Calculated properties

1. hexagonal RuTi6TeSe [No. 190]: DFT (r2SCAN) atomic volume 17 Å^3/atom
2. trigonal Al3Pt2 [No. 164], +1.2% uniaxial strain along [0001]: rMS-RPBEl atomic volume 16 Å^3/atom